AgYS2 [R-3m, no. 166] / r2SCAN / atomic volume 26.9 Å^3/atom
ScNaSe2 [R-3m, no. 166] / the study of doping limits (r2SCAN, against HSE06's band edges) / p-type doping limit relative to the valence band maximum -0.19 eV / n-type pinning energy below the CBM -0.52 eV / larger of the doping-limit offsets EC − E_lim(n) and E_lim(p) − EV -0.19 eV
LiZn8GaSe2S8 [P21], (001) surface / r2SCAN+rVV10 / semilocal ionization energy 6.10 eV / semilocal electron affinity χ = E_vac − EC 3.81 eV
(13-1) Al2Y2SrGe2Te3 surface [Cm, no. 8] / r2SCAN+rVV10 (remark: perhaps lowered by a distortion) / surface energy γ 0.71 J m-2